Crystal & Space group & Case & Method & Surface formation energy [J/m^2] \\
\hline
orthorhombic TlTaSe3 & Pnma & (001) surface plane, 22.1 Å slab & DFT (PBEsol) & 0.13 \\